DFT results

HfN (Fm-3m, no. 225), Fe in solid solution, element-rich limits at μi = μi(pure element) or where a vacancy formation energy reaches zero, other compounds neglected
functional: RPBE on r2SCAN geometries
remark: not checked against measurements
Hf-rich equilibrium activation enthalpy of interstitial diffusion, with its most stable site as the zero of energy: 4.63 eV
N-rich equilibrium activation enthalpy of interstitial diffusion, with its most stable site as the zero of energy: 5.39 eV

homogeneous gas-phase protolytic reaction between RhH(CO)4 and HBr producing RhBr(CO)4 and H2
functional: ωB97X-D3(BJ)
newly formed Rh–Br bond distance in product 1: 2.49 angstrom
Mayer bond order of the new Rh-Br bond in the first product: 0.88
partial atomic charge (Hirshfeld) on Rh in product 1: 0.21 e
second-product H–H separation for the newly formed bond: 0.76 angstrom
H–H Mayer bond order (newly formed bond, second product): 1.00

an extra Cl atom in amorphous W64B20N16, mean over cells, without zero-point energy
functional: PBEsol on rescaled r2SCAN geometries
remark: not checked against measurements; a most stable site has a host atom moved to another place, and a lower one may have been missed; an unconverged hop may be higher; leaves out a cell with no converged saddle; for H in metallic glasses such barriers are mostly above the measured ones; a learned potential made the glass
activation barrier for diffusion: 4.30 eV

SiO2(101) surface (α-cristobalite) bearing 4.9 OH/nm² as single silanols, reaction O-Y(MeCp)2* + O3 → O-Y(MeCp)(MeCpO3)* (oxidant's insertion; following O-H* + Y(MeCp)3 → O-Y(MeCp)2* + MeCpH; the grafted Y is bonded to one O and one OH of the surface), periodic surface cell, 1.63 nm²
functional: transition-state theory on HSE06-D3(BJ)//r2SCAN+rVV10
remark: not checked against measurements; one determinant describes ozone poorly
log10 of the reaction rate per free site in s⁻¹ from the gas at 1 Torr and 100 °C: 2.7
log10 of the reaction rate per free site in s⁻¹ from the gas at 1 Torr and 200 °C: 2.3
log10 of the reaction rate per free site in s⁻¹ from the gas at 1 Torr and 300 °C: 2.1
log10 of the reaction rate per free site in s⁻¹ from the gas at 1 Torr and 400 °C: 1.9

rock-salt MgO with 1 Zr on Mg sites and 1 Mg vacancy in a 16-formula-unit supercell, lowest-energy configuration found, zero stress, space group I4/mmm, pseudocubic axes with a ≤ b ≤ c
functional: PBEsol on r2SCAN+rVV10 geometries
remark: not checked against measurements
mean Born effective charge Z*aa of Mg: 1.99 e
avg. Mg Born effective charge (BEC, bb component): 1.99 e
mean Mg Born charge Z* parallel to the c axis: 1.99 e
mean Born effective charge Z*aa of Zr: 4.69 e
avg. Zr Born effective charge (BEC, bb component): 4.69 e
mean Zr Born charge Z* parallel to the c axis: 4.51 e

c-Si, substitutional selenium atom paired with a substitutional zinc atom, charge +1, spin 1/2, about Cs symmetry, nucleus: Si with 1 Zn at 2.33 Å and 3 Si at 2.33 to 2.34 Å, 4.0 Å from the atom with the most spin
functional: HSE06 hybrid DFT
remark: probably depends on the cell's size
spin density integrated over the atom's Voronoi cell: 0.005 electrons
integrated s spin density inside the atomic PAW sphere: -0.001 electrons
Np↑ − Np↓ in the atom's PAW sphere: 0.001 electrons
d-orbital spin population in the atom's PAW sphere: 0.002 electrons

MgZn7Se8 (F-43m), Au on Zn's site, an ordered alloy, on the 4b site with 4 Se neighbours at a mean 2.47 Å
functional: r2SCAN meta-GGA
Bader charge of the Au atom in charge state -1: 0.00 e

adsorbate-free Cu (111) facet, Cl atom (bonded to Si, and to Cu of the surface; one of 2 alike) of intact adsorbed SiCl3, 1.14 nm⁻² coverage
functional: r2SCAN ΔSCF on r2SCAN+rVV10 geometries
remark: not checked against measurements
BE(Cl 2p3/2) + Φ(adsorbate-free surface) − BE(Cl 2p3/2, Cl bonded to H in HCl gas): -3.53 eV
Cl 2p3/2 BE shift, initial-state part (adsorbate-free surface WF added, reference: Cl bonded to H in gas-phase HCl): 0.27 eV
electronic relaxation part of the work-function-corrected chlorine 2p3/2 XPS shift vs. Cl attached to H in HCl vapour (Φ of the adsorbate-free surface added): -3.80 eV

adsorbate-free Co (0001) facet, Sn atom (bonded to 3 Co of the surface) of reacted SnCl4 (split into Sn (on Co) and 4 × Cl (on Co)), 1.19 nm⁻² coverage
functional: r2SCAN on r2SCAN+rVV10 geometries
remark: other products may be lower
ground-state QTAIM charge of Sn: 0.45 e
q_Bader(Sn) with the core hole (hole charge included): 0.17 e
ground-state local spin moment of Sn: -0.21 μ_B
m_spin at the Sn site (core hole present): -0.04 μ_B
Bader electrons gained by the adsorbate upon core-hole creation (overestimates the charge transfer): 1.26

Pt(CH3)2(CO)2* → Pt(CH3)(CO)2* + CH3* on Pt(111)
functional: rev-vdW-DF2
remark: this method puts whole depositions too far uphill; a ligand is bound by another atom than usual
ΔEr (each adsorbed species calculated separately): -0.27 eV

additional O atom in a-Cu50Zr50, zero-point energy omitted, average of the model structures
functional: PBEsol on rescaled r2SCAN geometries
remark: not checked against measurements; a site's energy may be too low, if the glass itself settled; a most stable site has a host atom moved to another place, and a lower one may have been missed; a learned potential made the glass
energy change per atom on dissolving from triplet O2 gas into the most stable site: -5.69 eV

amorphous In-Ga-Zn oxide (In:Ga:Zn = 3:1:2), hydroxyl's H at interstitial H (charge +1)
functional: HSE06 on r2SCAN geometries
remark: such values missed their lab check, which had only other elements; a learned potential made the glass; some sites aren't minima in HSE06; some sites include a lasting rearrangement of the glass
size of the quadrupole coupling C_Q of ²H, mean over the 6 sites where its O is bonded to 3 In: 0.251 MHz

non-crystalline In–Ga–Zn oxide with [In]:[Ga]:[Zn] = 2:1:1, 12 O atoms (those within 4 Å of the defect) at an O vacancy (charge 0; the missing O was bonded to 1 In, 2 Ga and 1 Zn; nearest metals Ga at 1.6 Å, Ga at 1.6 Å, In at 2.2 Å, Zn at 2.4 Å and In at 3.7 Å)
functional: r2SCAN meta-GGA
remark: not checked against measurements; a learned potential made the glass
mean O 1s ΔBE (initial state, same atoms, defective minus defect-free): 0.07 eV

amorphous gallium zinc oxide with an atomic Ga:Zn ratio of 1:1, O atom (bonded to 1 Ga and 3 Zn at 1.83 to 2.09 Å), quenched sample no. 6, free of defects
functional: r2SCAN meta-GGA
remark: such values missed their lab check; a learned potential made the glass
¹⁷O quadrupolar coupling constant C_Q: -3.34 MHz
electric field gradient asymmetry parameter: 0.32

Ir(acac)3* → Ir(CH3C(O)CC(CH3)O)(acac)2* + H* on NH-modified Ir(211) (NH coverage 5.5 nm⁻²), 1.82 nm² cell, acac: acetylacetonate
functional: r2SCAN+rVV10//rev-vdW-DF2
remark: the same calculation in rev-vdW-DF2 missed its lab check on clean surfaces' barriers; the layer rearranges into a higher form than its reference, and a lower one may exist; the search may have missed a lower arrangement of the layer; any barrier to entering the layer is left out
energy of the activated complex relative to the reactant in the gas phase: -1.12 eV

WOF4* → WOF3* + F* on Si-terminated tetragonal WSi2(112) with 14.5 preadsorbed Si atoms/nm², cell cross-section 1.24 nm^2
functional: harmonic transition-state theory on RPBE//rev-vdW-DF2
remark: the search may have missed a lower arrangement of the layer; may be too fast, as any rise to the separated fragments isn't counted
log10 of the reactive sticking probability at 300 °C: -8.3